| crystal | case | functional | remark | site-projected s spin magnetisation (PAW sphere) [electrons] | p-projected spin density integrated over the atomic PAW sphere [electrons] |
|---|---|---|---|---|---|
| InGaZnO$_{4}$ in the amorphous phase | O atom (neighbours Zn at 1.97 Å (which has 5 O), In at 2.17 Å (4 O), In at 2.17 Å (5 O), In at 2.21 Å (5 O); 3.07 Å from the defect) at an O vacancy (charge +1; the missing O was bonded to 2 In, 1 Ga and 1 Zn; nearest metals In at 2.1 Å, In at 2.2 Å, Ga at 2.4 Å, Zn at 2.5 Å and In at 3.2 Å) | LAK on r2SCAN geometries | a learned potential made the glass; this form is never the stable one in HSE06 | 0.009 | 0.075 |